Calculations on Co₅La₁₂Ru [No. 12] with DFT-r2SCAN yield a superconducting gap variation over the Fermi surface (r2SCAN) of 19 %, an intrinsic coherence length ξ0 of 24.1 nm, a clean-limit London penetration depth (r2SCAN) of 112 nm, a twice the first moment of the Eliashberg function α²F(ω) in r2SCAN of 58 meV² and an Allen-Dynes logarithmic average frequency ωln calculated with the r2SCAN functional of 3.9 meV.
Calculations on HfPa₅ [No. 12] with DFT-r2SCAN yield a superconducting gap variation over the Fermi surface (r2SCAN) of 65 %, a clean-limit coherence length (r2SCAN) of 223 nm, a clean-limit London penetration depth (r2SCAN) of 51 nm, a twice the first moment of the Eliashberg function α²F(ω) of 69 meV² and an Allen-Dynes logarithmic average frequency ωln calculated with the r2SCAN functional of 9.6 meV.
Calculations on BiSc₃Se₂ [No. 15] with DFT-r2SCAN yield a superconducting gap variation over the Fermi surface (r2SCAN) of 52 %, a clean-limit coherence length (r2SCAN) of 218 nm, a clean-limit London penetration depth (r2SCAN) of 74 nm, a twice the first moment of the Eliashberg function α²F(ω) in r2SCAN of 148 meV² and an Allen-Dynes logarithmic average frequency ωln calculated with the r2SCAN functional of 14.1 meV.
With DFT-r2SCAN, we obtain for Cu₃Pm [No. 194] a superconducting gap variation over the Fermi surface (r2SCAN) of 63 %, a clean-limit coherence length (r2SCAN) of 247 nm, a λL (clean limit) of 57 nm, a twice the first moment of the Eliashberg function α²F(ω) in r2SCAN of 79 meV² and an Allen-Dynes logarithmic average frequency ωln calculated with the r2SCAN functional of 7.9 meV.